Computed values

| compound | space group | method | remark | formation energy [eV per atom] |
|---|---|---|---|---|
| cubic LiCaPb2 | #216 | LDA | doubtful: it includes the strain energy of another functional's geometry | -0.3 |